Simulation summary

r²SCAN+rVV10 gives Ga5NP4 (Imm2) a hole mass (harmonic mean over directions) of 0.337 m_e.
MVS gives CdLiKO2 (P3m1) a hole mass (harmonic mean over directions) of 1.175 m_e.
GGA-PBEsol predicts that InCa2NaCl6 (R3) has a hole mass (harmonic mean over directions) of 2.974 m_e, a shear modulus (Hill average) of 9.05 GPa, a Young's modulus (Hill average) of 24.35 GPa, an elastic constant C11 of 40.04 GPa and an elastic constant C12 of 23.66 GPa.
r²SCAN gives HgZnBeTe3 (Cc) a hole mass (harmonic mean over directions) of 0.272 m_e.